Simulation summary

[r2SCAN] Rh4PdZn5 in P4/mmm: ΔHf = -0.49 eV per atom
[r2SCAN] Ba₂SrAs₂O₈ in R3̄m, rhombohedral: ΔHf = -2.51 eV per atom
[r2SCAN] KPuP₂O₈ in C2/m, monoclinic: ΔHf = -2.59 eV per atom
[r2SCAN] Mg3Au4In7 in C2/m: ΔHf = -0.24 eV per atom
[r2SCAN+rVV10] BiSbSeBr in R3̄m, rhombohedral: ΔHf = -0.45 eV per atom
[r2SCAN] HfZr2 in P-62m: ΔHf = 0.01 eV per atom
[r2SCAN+U+rVV10] Mn₃LiBr₈ in R3̄m, rhombohedral: ΔHf = -1.21 eV per atom
[r2SCAN] Co₂HfSc in P4/mmm, tetragonal: ΔHf = -0.38 eV per atom
[r2SCAN] NbRu2Ir in P4/mmm: ΔHf = -0.36 eV per atom
[r2SCAN] Cr₂EuNaO₈ in I4̄, tetragonal: ΔHf = -2.22 eV per atom
[r2SCAN] Cu₃SrP₂ in C2/m, monoclinic: ΔHf = -0.56 eV per atom
[r2SCAN] Pt₄Sc₅Ge₆ in Immm, orthorhombic: ΔHf = -1.00 eV per atom
[r2SCAN+rVV10] PdBa₂ in P6₃mc, hexagonal: ΔHf = -0.41 eV per atom
[r2SCAN] InNi₁₄Nb in P4/mmm, tetragonal: ΔHf = -0.04 eV per atom
[r2SCAN] AlCr₈Nb₃ in R3m, rhombohedral: ΔHf = 0.11 eV per atom
[r2SCAN] delta2-molybdenum mononitride: ΔHf = -0.48 eV per atom; vs experimental value: MoN (phase not stated): formation enthalpy -17 kcal/mol
[r2SCAN+U] Am₂Mn₂O₇ in Fd3̄m, cubic: ΔHf = -2.61 eV per atom
[r2SCAN] Al₂AgIr₂FeTi₂ in P4̄m2, tetragonal: ΔHf = -0.67 eV per atom
[r2SCAN+rVV10] C₁₈H₁₄FNO₃S in P1̄, triclinic: ΔHf = -0.17 eV per atom
[r2SCAN] AlNi₂La₂ in P4/mbm, tetragonal: ΔHf = -0.35 eV per atom
[r2SCAN+rVV10] TiGeSe3 in Pnma: ΔHf = -0.87 eV per atom
[r2SCAN] GaMnMoC in P6̄m2, hexagonal: ΔHf = -0.13 eV per atom
[r2SCAN] Pd₄TiHf in C2/m, monoclinic: ΔHf = -0.73 eV per atom
[r2SCAN+rVV10] PdTl₂Se₂ in Pbam, orthorhombic: ΔHf = -0.43 eV per atom